According to LAK on r2SCAN geometries, an In atom (with a share of the trapped electrons; neighbours O at 2.07, 2.15, 2.19 and 2.30 Å; nearest metal In at 2.96 Å; 1.95 Å from the defect) at an O vacancy (charge 0; the missing O was bonded to 3 In; nearest metals In at 1.9 Å, In at 2.0 Å, In at 3.0 Å, Zn at 3.3 Å and In at 3.6 Å) in low-density amorphous InGaZnO₄ (4.75 g/cm³) (remark: such values missed their lab check, which had only other elements; a learned potential made the glass) has a QCC C_Q for In-115 of 209 MHz and a ηQ of 0.11.